DFT results

Formula	System	Functional	Remark	Result
amorphous InGaZnO4 of low density (4.75 g/cm³)	Ga atom (with a share of the trapped electrons; neighbours O at 1.83, 1.88 and 1.88 Å; nearest metal In at 2.74 Å; 6.31 Å from the defect) at interstitial H (charge -1; as a hydroxyl; nearest metals In at 2.7 Å, In at 2.8 Å, In at 2.8 Å, Ga at 2.8 Å and Ga at 2.9 Å)	r2SCAN ΔSCF	not checked against measurements; a learned potential made the glass; it may ionize in a larger cell; metals trap two of the electrons, and in HSE06 such forms are almost never as stable as charge +1; includes a lasting rearrangement of the glass; without the cell's charged background, about 0.2 eV higher per unit of positive charge	core-level Ga 2p binding-energy shift (relative to its element's mean in the defect-free film) -0.62 eV
amorphous-SiO<sub>2</sub>/β-Ga<sub>2</sub>O<sub>3</sub>(-201) stack	Ga atom (bonded to 4 O at 1.81 to 1.94 Å; 0.6 Å into the β-Ga2O3 from the interface) in a stack	r2SCAN ΔSCF on HSE06 geometries	atoms' shifts narrowly missed their lab check; one small model of the interface	core-level Ga 2p binding-energy shift (relative to the mean line inside the β-Ga2O3) 0.20 eV
cubic gallium(III) arsenide	H<sub>i</sub>-As<sub>Ga</sub> associate, charge +1, atom: Ga with 4 As at 2.44 to 2.50 Å, 4.0 Å from the defect	HSE06 ΔSCF on r2SCAN geometries	such values missed their lab check, which had only other elements; one k-point can split like atoms by about 0.3 eV	core-level Ga 2p binding-energy shift (relative to the perfect crystal) 0.30 eV
amorphous oxide with a metal composition of In:Ga:Zn = 1:1:2	Ga atom (neighbours O at 1.85, 1.86 and 1.86 Å; H at 1.58 Å; nearest metal Zn at 2.89 Å; 1.58 Å from the defect) at interstitial H (charge -1; as H on metal; nearest metals Ga at 1.6 Å, Zn at 2.1 Å, Zn at 3.0 Å, In at 3.2 Å and Zn at 3.3 Å)	HSE06 ΔSCF on r2SCAN geometries	not checked against measurements; a learned potential made the glass; usually not the lowest form at this charge; includes a lasting rearrangement of the glass; without the cell's charged background, about 0.2 eV higher per unit of positive charge	core-level Ga 2p binding-energy shift (relative to its element's mean in the defect-free film) -0.21 eV